iodine-doped 2H-MoSe2 (P63/mmc) at a doping concentration of 2.0×10²¹ cm⁻³ (6.25% of Se sites) (layered bulk crystal, periodic neutral dopants, pristine r2SCAN+rVV10 cell, no SOC) was studied in HSE06 on r2SCAN+rVV10 geometries (remark: not checked against measurements; unreliable, as the coarse k-mesh may polarize the carriers falsely; its carriers are neither clearly free nor bound), where its exchange splitting of the valence band maximum (minority minus majority spin) equals 0.116 eV.